First-principles data

* MgSnN2 (P3m1): GGA-PBE (remark: without LO-TO splitting) highest optical phonon frequency at Γ 639 cm^-1